Calculated properties

With HISS, we obtain for the (001) surface of VOF [P41212] (12.1 Å film) an ionization potential of 6.2 eV.
Calculations on SrSbVO₅ [No. 2] with HSE06 yield a calculated band gap of 3.5 eV.
Calculations on Sc₃Ni₈Sn [No. 8] with HISS yield a density of states within about 0.4 eV of the Fermi level of 0.530 states/eV per atom.
With PBEsol, we obtain for the (100) face of SrZn₂Al₂ [No. 139] (4.2 Å thick film) a surface energy of 1.1 J/m2.
Calculations on neutral V_Zr (17-fold site) in Zr₅Pb₃P [No. 193] (36-atom host supercell) with r2SCAN yield a mean outward shift of the defect site's first shell of neighbours of -0.039 Å and a largest shift of a host atom of 0.168 Å.
With r2SCAN, we obtain for neutral V_In (site 4 of 5) in Ba₂AgIn₇ [No. 115] (30-atom host supercell) (remark: doubtful: a label or description may not fit the structure that was computed) a density of states within about 0.4 eV of the Fermi level of 0.407 states/eV per atom.
Calculations on Ta₃Mo₅ [No. 107] with PET-OMAD-S (machine-learned potential) yield an elastic constant C44 of 64.73 GPa, a Poisson's ratio (Hill average) of 0.349, a longitudinal speed of sound in a polycrystal of 5.005 km/s, a transverse speed of sound in a polycrystal of 2.408 km/s and an elastic Debye temperature of 319.1 K.
With r2SCAN+rVV10, we obtain for neutral V_Se (site 2 of 2) in Nb₂WSe₂Te₄ [No. 156] (pure-element reservoirs, 36-atom supercell) a formation energy of 4.1 eV.
With r2SCAN+D3(BJ), we obtain for the (100) surface of Ra2GeO4 [I4/mmm] (10.1 Å film) a calculated band gap of 1.4 eV.
With PBEsol, we obtain for the (101) surface of KRh2As2 [I4/mmm] (11.4 Å film) a work function of 4.2 eV.
With PET-OMAD-S (machine-learned potential), we obtain for Hf_Nb (next to 3 C and 3 N) in Zr₃Nb₂CN₄ [No. 8] (1/6 substitution) a substitution energy of -1.2 eV.
Calculations on Hg_Ga in InGaWO₆ [No. 113] (1/4 substitution) with HSE06 yield a calculated widest gap near the Fermi level of 2.196 eV and a calculated gap between filled and empty levels of 0.000 eV.
With RS-DDH, we obtain for SrMnF6 [R-3m] a largest spin moment on one atom of 2.689 μB.
Calculations on Hf substituting for La in LaPd4Al [Cmmm] (1 in 6) with BEEF-vdW (remark: doubtful: it includes the strain energy of another functional's geometry) yield a substitution energy of 2.1 eV.
With HISS, we obtain for the (112̄0) face of InGaNAs [No. 160] (3.7 Å thick film) (remark: doubtful: it includes the strain energy of another functional's geometry) a surface energy of 0.2 J/m2.
With PBEsol+DMFT, we obtain for Ta₃NbAs₄Se₄ [No. 5] a calculated band gap of 0.0 eV.
Calculations on the (112̄0) face of Pt₂Zn₄AlSi [No. 187] (10.4 Å thick film) with PBEsol yield a work function of 4.8 eV.
With rMS-RPBEl, we obtain for the (010) surface of BaCaSi [Pnma] (12.5 Å film) an electron affinity of 2.1 eV.
Calculations on a neutral Se vacancy (next to 3 Cr) in Cr3GaHfSe8 [R3m] (26-atom cell) with PBEsol (remark: doubtful: the moment doesn't fit the electron count, so bands are partly filled on this k-mesh) yield a density of states within about 0.4 eV of the Fermi level of 0.221 states/eV per atom, a spin polarisation near the Fermi level of 27.15 %, a net spin moment of the cell of 19.35 μB and a largest spin moment on one atom of 3.142 μB.
With r2SCAN, we obtain for Cr₄AgZnTe₄Se₄ [No. 44] a magnetic moment of 0.8 μB/atom.
With r2SCAN, we obtain for LaRu2Si2N [I4/mmm] a density of states within about 0.4 eV of the Fermi level of 0.319 states/eV per atom.
Calculations on the (101) face of Cu₂PSe₄ [No. 121] (4.8 Å thick film) with LDA yield a density of states within about 0.2 eV of the Fermi level of 0.694 states/eV per atom.
Calculations on SnPtS₃Se [No. 12] with HSE06 yield a calculated widest gap near the Fermi level of 1.573 eV and a calculated gap between filled and empty levels of 1.573 eV.
Calculations on the (100) face of Ti₃PdAl₂ [No. 65] (9.5 Å thick film) with r2SCAN yield a mean distance to the nearest neighbour of 2.670 Å, a distance between the film's outermost nuclei of 7.643 Å and a shortest distance between two atoms of 2.559 Å.